Calculated properties

FeNi3Ga12 (space group Amm2) | HSE06 | calculated energy band gap 0.00 eV
CdSbO2F (space group P2_1/m), two-dimensional structure, 2 layers | HSE06+D3 | calculated smallest valence-to-conduction band gap at the same k-point 3.215 eV